When Si-site P at the (101) twin boundary in NiSi (MnP structure type) (substituting on the most compressed Si site, one solute atom per 1.01 nm²) is calculated with DFT (r2SCAN) (remark: not checked against measurements), the segregation energy relative to a substitutional site in bulk NiSi (negative = favorable segregation) is -0.20 eV.